Within DFT (PBEsol), Rh substituting for Mg (site 1 of 2) in Mg2SiO4 in P-3m1 (1 in 12) is found to have a substitution energy of 6.72 eV. Germanium at the bismuth position (Ge_Bi) in rhombohedral FrRb2Au3Bi2 in R-3m, #166 (substituted fraction x = 1/8) was studied in DFT (r2SCAN) (remark: doubtful), where its substitution energy equals 0.75 eV.